Computed values

According to HISS+SOC, a freestanding sheet of RhTeBr (space group C2/m) (2 ML) has an electron effective mass of 0.34 m_e.
According to rev-vdW-DF2, Re2S3Se (space group P-1) has an electron effective mass of 0.63 m_e.
At the DFT-PBEsol level, TlY2CsSe4 (space group P-6m2) shows an electron effective mass of 0.63 m_e.
According to DFT-PBEsol, Bi4SnSiO10 (space group Cm) has an electron effective mass of 0.54 m_e.
According to DFT-PBEsol, GaCdCuS3 (space group Cm) (remark: doubtful: the gap is so narrow that the bands may be inverted) has an electron effective mass of 0.08 m_e.
At the DFT (LDA) level, SnSi2GeSe8 (space group C2) (remark: doubtful) shows an electron effective mass of 0.81 m_e.
According to DFT-r2SCAN, Pb4O2SBr2 (space group C2/m) has an electron effective mass of 0.28 m_e.
According to DFT-PBEsol, NaIBr3 (space group P-1) (remark: doubtful) has an electron effective mass of 1.25 m_e.
At the rev-vdW-DF2 level, As2S2O (space group C2) (remark: doubtful) shows an electron effective mass of 0.40 m_e.
At the HISS level, rhodium(III) bromide (RhBr3) (space group C2/m) shows an electron effective mass of 1.15 m_e.
According to DFT-PBEsol, ZnAlGaSe4 (space group Imma) has an electron effective mass of 0.09 m_e.
According to HISS, a freestanding sheet of tungsten ditelluride (WTe2) (space group P-6m2) (3 ML) has an electron effective mass of 0.26 m_e.
At the r²SCAN+D3(BJ) level, a freestanding sheet of Sn3S4Se2 (space group C2/m) (2 ML) (remark: doubtful) shows an electron effective mass of 0.35 m_e.
According to DFT (LDA), MgCa3F8 (space group Pm-3m) has an electron effective mass of 0.58 m_e.
At the DFT-r2SCAN level, InAlB8P6Sb4 (space group Pm) (remark: doubtful) shows an electron effective mass of 0.36 m_e.
At the DFT-PBEsol level, ZnMgSn4O6 (space group Pm) shows an electron effective mass of 0.37 m_e.
At the DFT-r2SCAN level, Th2NAsO (space group P2/m) shows an electron effective mass of 0.65 m_e.
At the DFT-HSE06 level, Zn2Ca2SrBaN4 (space group Amm2) shows an electron effective mass of 0.35 m_e.
According to r²SCAN+SOC, TlMgCsCl6 (space group P312) has an electron effective mass of 1.16 m_e.
At the DFT-r2SCAN level, Ga2Ba2O5 (space group C2/m) shows an electron effective mass of 0.37 m_e.
According to r²SCAN+D3(BJ)-ATM, a freestanding sheet of ReMoS4 (space group Pm) (1L nanosheet) has an electron effective mass of 1.21 m_e.
At the DFT-HSE06 level, Ti2GeO6 (space group C2/c) shows an electron effective mass of 1.52 m_e.
According to rVV10, a sheet of SiBiTe3 (space group R-3) (3 layers) has an electron effective mass of 0.10 m_e.
According to DFT-HSE06, K2RbI3 (space group Immm) has an electron effective mass of 0.34 m_e.